Computed values

the Au2Pd3Sn2(100) surface [C2/m] (9.0 Å film) was studied in r2SCAN meta-GGA, where its N(E) within ~0.2 eV of EF equals 0.399 states/eV per atom.
The point defect Al_Hg in BeHgS2 [R3m] (1 in 13) was studied in HSE06 hybrid DFT (remark: doubtful: it includes the strain energy of another functional's geometry), where its substitutional energy equals -1.2 eV.
Within r2SCAN meta-GGA, ordered Ba0.5Ca0.5Te2 [P4/nbm] is found to have a harmonic average of the effective mass of holes over crystal directions of 0.365 mₑ.
Within r2SCAN meta-GGA, the LaPdGe2Si(100) surface [I4mm] (6.7 Å film) is found to have a work function of 3.9 eV.
Within HSE06 hybrid DFT, the neutral point defect Cs_i in CsLiTeCl6 [P312] (27-atom cell) is found to have a theoretical largest energy gap near the Fermi level of 2.905 eV, a theoretical energy separation between the highest filled and lowest empty states of 0.234 eV, a net spin magnetisation per cell of 1 μ_B and a largest atomic spin magnetic moment of 0.142 μ_B.
Ir2Cu3Al5 [C2/m] was studied in r2SCAN+SOC, where its N(E) within ~0.4 eV of EF equals 0.301 states/eV per atom.
The point defect Hg_Al in Pt7Al [Fm-3m] (1 in 4) was studied in optB86b-vdW, where its N(E) within ~0.4 eV of EF equals 1.003 states/eV per atom.
The point defect Bi_Sn (site 2 of 4) in ordered Sn0.4Si0.1Ge0.5 [Cm] (1 in 12) was studied in r2SCAN meta-GGA, where its N(E) within ~0.4 eV of EF equals 0.160 states/eV per atom.